{"formula": "SrCdGeTe4 (100)", "sg": "P-42m", "case": "t_film = 21.0 Å", "xc": "PBE", "mean nearest-neighbour (NN) spacing [Å]": 2.789, "geometric slab thickness excluding atomic radii [Å]": 19.93, "smallest interatomic separation [Å]": 2.620}
{"formula": "SrCaZn4P4 (010)", "sg": "C2/m", "case": "t_film = 4.0 Å", "xc": "r2SCAN", "IP [eV]": 4.4}
{"formula": "AgNO2", "sg": "Imm2", "case": "2D form, thickness of 2 layers", "xc": "r²SCAN+D3(BJ)", "theoretical smallest direct gap [eV]": 1.919}
{"formula": "Mn2B (101)", "sg": "I4/mcm", "case": "t_film = 8.0 Å", "xc": "BLYP", "remark": "doubtful", "near-Fermi-level density of states (DOS, window half-width ≈ 0.2 eV) [states/eV per atom]": 1.269}
{"formula": "diamond-cubic Ge", "case": "neutral lattice vacancy (v_Ge), supercell size: 32 atoms, reference: pure elements", "xc": "MACE-MPA-0 (machine-learned potential)", "formation enthalpy [eV]": 1.8, "measured": "Ge (diamond cubic, Fd-3m): vacancy formation energy = 2 eV (approximate, charged vacancies, quenching)"}
{"formula": "ordered In0.5Ga0.5N", "sg": "Pmn21", "xc": "LDA", "bulk modulus [GPa]": 168}
{"formula": "zincblende InP (110)", "case": "t_film = 10.5 Å", "xc": "SevenNet-0+D3(BJ) (machine-learned potential)", "E_surf [J m-2]": 0.7, "measured": "surface energy = 0.86 J/m² (single crystal, (110) face, indentation bend fracture)"}
{"formula": "InSc2GaAl2N6", "sg": "Cm", "xc": "r2SCAN", "remark": "doubtful: it includes the strain energy of another functional's geometry", "mixing energy relative to InGa3Al2N6 and InSc3Al2N6 in the Cm structure [meV per atom]": 24.39}
{"formula": "ordered InP0.5As0.5", "sg": "Pmn21", "case": "Sb-for-As substitution (Sb_As), 1 of 8 replaced", "xc": "AM05", "remark": "doubtful: it includes the strain energy of another functional's geometry", "energy of substitution [eV]": 0.5}
{"formula": "Na3HF2", "sg": "C2/m", "xc": "PBE", "volume [Å3/atom]": 13}
{"formula": "Ga4Al2N5P", "sg": "P3m1", "xc": "r2SCAN", "near-Fermi-level density of states (DOS, window half-width ≈ 0.4 eV) [states/eV per atom]": 0.040}
{"formula": "hcp Mn", "sg": "P63/mmc", "case": "(0001) surface, 4.0 Å film", "xc": "PET-OMAD-S (machine-learned potential)", "E_surf [J m-2]": 3.0}
{"formula": "CdZnTe2", "sg": "P3m1", "case": "In substituting for Cd (site 1 of 2), 1 in 8", "xc": "HSE06", "remark": "doubtful", "net spin magnetisation per cell [μB]": 0.000, "largest local magnetic moment (spin contribution) [μB]": 0.000}
{"formula": "PdNiSi (10-10)", "sg": "P-62m", "case": "t_film = 10.6 Å", "xc": "PBEsol", "WF [eV]": 4.8}
{"formula": "AlN", "sg": "F-43m", "case": "(110) surface, 6.2 Å film", "xc": "LAK", "IP [eV]": 5.9, "measured": "AlN (P63mc): ionisation energy = 9.5 eV (air-exposed epitaxial film, unchanged after sputter and anneal, synchrotron ARUPS)"}
{"formula": "NbAsO5", "sg": "P4/nmm", "case": "Ge-for-As substitution (Ge_As), 1 of 4 replaced", "xc": "PBEsol", "energy of substitution [eV]": 0.4}
{"formula": "Ba4SnPb3S8", "sg": "P1", "xc": "LDA", "conduction-band effective mass [mₑ]": 0.26}
{"formula": "Ag2Cu3Al5", "sg": "C2/m", "case": "(010) surface, 6.2 Å film", "xc": "PBE+D3(BJ)", "near-Fermi-level density of states (DOS, window half-width ≈ 0.2 eV) [states/eV per atom]": 0.373}
{"formula": "rutile GeO2", "sg": "P42/mnm", "case": "(100) surface, 13.3 Å film", "xc": "HSE06@PBE", "IP [eV]": 9.7}
{"formula": "Cs2PtClF5", "sg": "I4mm", "xc": "r2SCAN", "calculated density [g/cm³]": 4.946, "mean nearest-neighbour (NN) spacing [Å]": 2.276, "lattice parameter a [Å]": 6.839, "c-axis lattice parameter [Å]": 8.489, "average nearest-neighbor distance for fluorine atoms [Å]": 1.955, "average nearest-neighbor distance for chlorine atoms [Å]": 2.292}
{"formula": "Fe2Si (001)", "sg": "I4/mmm", "case": "t_film = 4.4 Å", "xc": "r2SCAN", "near-Fermi-level density of states (DOS, window half-width ≈ 0.2 eV) [states/eV per atom]": 0.677, "spin polarisation in the vicinity of the Fermi level [%]": -34.44, "largest local magnetic moment (spin contribution) [μB]": 2.431}
{"formula": "WMoS3Se", "sg": "P3m1", "case": "Nb-for-Mo substitution (Nb_Mo), 1 of 4 replaced", "xc": "PBE+D3(BJ)", "lattice parameter a [Å]": 3.206, "c-axis lattice parameter [Å]": 12.14, "average of the 6 shortest interatomic distances from the doping site [Å]": 2.487, "volume change per atom [%]": 0.483}
{"formula": "Zn3Ag5", "sg": "Amm2", "xc": "PBEsol", "near-Fermi-level density of states (DOS, window half-width ≈ 0.4 eV) [states/eV per atom]": 0.270}
{"formula": "Ga4TeSe2S", "sg": "P3m1", "case": "neutral Se-on-Te antisite, 32-atom cell, from the pure elements", "xc": "PBE+D3(BJ)", "formation enthalpy [eV]": -0.7}